alpha-alumina, C-Zn pair (C_{Al}–Zn_{Al}), charge -1, spin 1/2, about C1 symmetry, nucleus: Al with 6 O at 1.75 to 2.12 Å, 3.09 Å from the atom with the most spin by hybrid DFT (HSE06) (remark: the isotropic part lacks core polarization) → isotropic hyperfine parameter a for ²⁷Al 16.7 MHz, axial part b of the aluminum-27 hyperfine interaction (A∥ = A_iso + 2b) 1.53 MHz
O vacancy with added H and F near the interface of SiO2 on Si0.75Ge0.25(001) strained to Si, distance from interface 1 into the Si0.75Ge0.25: 0.3 Å by hybrid DFT (HSE06) (remark: one site in one model; a metastable level; this method missed its lab check) → trap energy ET − EV for the +2/+1 transition, with respect to the Si0.75Ge0.25 valence band 0.51 eV
α-quartz SiO2(10-10) with 7.6 vicinal silanols per 100 Å², etch step (*O)3Si(OH) + HF(g) + HF(g) → (*O)2SiF(OH) + *OH + HF(g) (HF breaking the Si-O back bond, with a second HF as the proton's relay), 1.31 nm² surface cell by RPBE//r²SCAN+rVV10 (remark: not checked against measurements; a better way to the gas may need less) → desorption energy of the gas-phase product 0.46 eV
monoclinic BiSbTe3 in #10, Pd substituting for Sb (Pd_{Sb}), alloy with ordered site occupancies by r²SCAN+rVV10 with HSE06 band edges (remark: an unsure finite-size correction; spin-orbit coupling matters here, and is left out; less sure for a partly filled d or f shell; may be too deep; only probably shallow; this method missed its lab check) → (-1/0) CTL above the VBM 0.03 eV, (-1/0) CTL below the CBM 0.58 eV